Calculated properties

## α-cristobalite SiO2(101) with 4.9 single silanols per nm², O atom (in CH3O3S; bonded to S, and to Si of the surface) of the adsorbed product of the step OH* + MeSO3H → O3SMe* + H2O, coverage 0.61 per nm²
r²SCAN+rVV10 results
remark: the product may have lower forms
O–S bond length: 1.57 Å
O–Si(surf) bond length: 1.66 Å
height h above the top non-H atom of the adsorbate-free slab: 0.1 Å